Calculated properties

At the r2SCAN level, ordered Ta0.5Nb0.5Ge2 in C2/m shows a n(Ge 4p) per atom summed over filled states of 2.6 and a normalized first moment of the occupied Ge 4p projected density of states about EF of -3.46 eV.

At the r2SCAN level, RhPt12Sn3 in P4/mmm shows a n(Rh 4d) per atom summed over filled states of 8.1, a normalized first moment of the occupied Rh 4d projected density of states about EF of -2.78 eV, a n(Pt 5d) per atom summed over filled states of 9.0, a normalized first moment of the occupied Pt 5d projected density of states about EF of -3.45 eV, a n(Sn 5s) per atom summed over filled states of 1.4 and a normalized first moment of the occupied Sn 5s projected density of states about EF of -8.35 eV.

At the r2SCAN level, CoZn15 in P-6m2 shows a n(Co 3d) per atom summed over filled states of 8.1, a normalized first moment of the occupied Co 3d projected density of states about EF of -1.74 eV, a n(Zn 3d) per atom summed over filled states of 10 and a normalized first moment of the occupied Zn 3d projected density of states about EF of -8.07 eV.

According to r2SCAN+rVV10, LiLa2Te4 in P21/m has a n(La 5d) per atom summed over filled states of 1.9, a n(La 4f) per atom summed over filled states of 0.2, a normalized first moment of the occupied La 4f projected density of states about EF of -2.18 eV, a n(Te 5s) per atom summed over filled states of 1.7, a normalized first moment of the occupied Te 5s projected density of states about EF of -11.35 eV and a n(Te 5p) per atom summed over filled states of 4.5.

According to r2SCAN+rVV10, LaMnInS3 in P21/m has a n(La 5d) per atom summed over filled states of 1.8, a n(La 4f) per atom summed over filled states of 0.2, a centroid of the occupied La 4f PDOS (E_VBM = 0) of -1.89 eV, a n(Mn 3d) per atom summed over filled states of 5.3, a centroid of the occupied Mn 3d PDOS (E_VBM = 0) of -2.82 eV and a n(In 5s) per atom summed over filled states of 1.7.

At the r2SCAN+rVV10 level, Y3Sn5Bi2 in Cmmm shows a n(Y 4d) per atom summed over filled states of 2.2, a normalized first moment of the occupied Y 4d projected density of states about EF of -2.46 eV, a n(Sn 5s) per atom summed over filled states of 1.5, a normalized first moment of the occupied Sn 5s projected density of states about EF of -7.26 eV, a n(Sn 5p) per atom summed over filled states of 2.6 and a normalized first moment of the occupied Sn 5p projected density of states about EF of -2.86 eV.

According to r2SCAN, CsNpF8 in P4/nmm has a n(Cs 5p) per atom summed over filled states of 6.0, a centroid of the occupied Cs 5p PDOS (E_VBM = 0) of -3.22 eV, a n(Np 6d) per atom summed over filled states of 1.3, a centroid of the occupied Np 6d PDOS (E_VBM = 0) of -2.96 eV, a n(Np 5f) per atom summed over filled states of 3.2 and a centroid of the occupied Np 5f PDOS (E_VBM = 0) of -2.07 eV.

According to r2SCAN, SrCa2MgAg4 in R-3m has a n(Ag 4d) per atom summed over filled states of 9.9 and a normalized first moment of the occupied Ag 4d projected density of states about EF of -5.05 eV.

At the r2SCAN level, Cs2IrF7 in C2/c shows a n(Cs 5p) per atom summed over filled states of 6.0, a centroid of the occupied Cs 5p PDOS (E_VBM = 0) of -6.31 eV, a n(Ir 5d) per atom summed over filled states of 6.1, a centroid of the occupied Ir 5d PDOS (E_VBM = 0) of -3.94 eV, a n(F 2p) per atom summed over filled states of 5.6 and a centroid of the occupied F 2p PDOS (E_VBM = 0) of -3.74 eV.

At the r2SCAN level, Tb4MgIr in F-43m shows a n(Tb 5d) per atom summed over filled states of 2.2, a normalized first moment of the occupied Tb 5d projected density of states about EF of -1.53 eV, a n(Ir 5d) per atom summed over filled states of 8.1 and a normalized first moment of the occupied Ir 5d projected density of states about EF of -2.81 eV.

At the r2SCAN+U level, Ag4NiF6 in P4/mnc shows a n(Ag 4d) per atom summed over filled states of 9.9, a centroid of the occupied Ag 4d PDOS (E_VBM = 0) of -1.01 eV, a n(Ni 3d) per atom summed over filled states of 8.2, a centroid of the occupied Ni 3d PDOS (E_VBM = 0) of -2.52 eV, a n(F 2p) per atom summed over filled states of 5.7 and a centroid of the occupied F 2p PDOS (E_VBM = 0) of -3.59 eV.

At the r2SCAN level, Y4AgZnAl2 in R-3m shows a n(Al 3p) per atom summed over filled states of 2.6 and a normalized first moment of the occupied Al 3p projected density of states about EF of -1.76 eV.